Crystal  Case  Functional  Remark  Total-energy difference, final state (relaxed slab, departed species at rest) minus initial state (undisturbed slab, free projectile) [eV]
Cl/Si(100) at a coverage of 10.2 atoms/nm² (starting from the clean p(2×2) buckled-dimer surface)  one impact of a neutral 50 eV Ar atom, normal-incidence trajectory aimed 0.1 Å off the highest atom (Cl), 0.10 Å from Cl at height 1.0 Å above the top and 1.68 Å from top-level Si, slab at 0 K  PBEsol on r2SCAN geometries  not checked against measurements; not converged with the k-mesh; a longer run might end differently; one trajectory, not a mean  6.25